GaAlTe5 (I-4) by PBEsol -> B0 22 GPa
Fe3VZr2 (P63/mmc) by MACE-MPA-0 (machine-learned potential) -> B0 152 GPa
SnGa2Pd3Sr3 (Amm2) by PET-OMAD-S (machine-learned potential) -> B0 62 GPa
Hf4NO (P21/c) by PBEsol -> B0 189 GPa